DFT results

[B3PW91] beryllium sulfide (P42/mnm): calculated lowest direct bandgap = 5.384 eV
[PBEsol] KSrTi2O6 (P4/mmm): elastic modulus C33 = 343.8 GPa, elastic modulus C44 = 92.59 GPa, Hill-averaged Poisson ratio = 0.249, polycrystalline longitudinal sound velocity = 8.356 km s⁻¹, vt (polycrystal) = 4.833 km s⁻¹, elastic-constant Debye temperature TD = 700.1 K
[HSE06] CuAu2BiSe4 (I-42m): calculated band gap = 0.00 eV
[r²SCAN+D3(BJ)] InAl3Se4 (P63mc), at 4.5 GPa: volume change = -10.11 %
[PET-MAD-S 1.6 (machine-learned potential)] Au3Nb (P4/mmm): bulk elastic modulus = 136 GPa
[r2SCAN] FeCu5Pt2 (I4/mmm) (remark: not the ground state): ΔHf = -0.13 eV/atom
[HSE12s] Si5C2Ge3 (R3m), at p = 8 GPa: average DOS within approximately ±0.2 eV of the Fermi level = 0.111 states/eV per atom
[r2SCAN] Ti3Pb2O8 (C2/m), +0.5% isotropic strain within the (010) plane (remark: without LO-TO splitting): highest Γ-point phonon frequency = 679 1/cm
[TASK] Al3GaIn4Sb8 (I-4m2): me* = 0.07 m_e
[r2SCAN] LaPdAl (P-6m2), on the lattice of LaPdGa: average DOS within approximately ±0.2 eV of the Fermi level = 0.789 states/eV per atom, ⟨vF⟩ = 4.572 10⁵ m/s, Drude ħω_p (rms average over x, y and z) = 4.688 eV, basal-plane Drude plasma energy ħω_p = 4.886 eV, ħω_p,c = 4.266 eV, product of resistivity and electron mean free path, averaged over directions = 11.70 10⁻¹⁶ Ω m²
[G0W0+BSE] ScYO3 (R-3), on the lattice of ScInO3: binding energy of the first direct exciton = 0.862 eV, energy of the lowest optically active exciton = 5.985 eV, refractive index n at 589 nm with electron-hole interaction = 2.027
[r2SCAN] barium hafnium sulfide (Cmmm) (remark: doubtful): me* = 0.31 m_e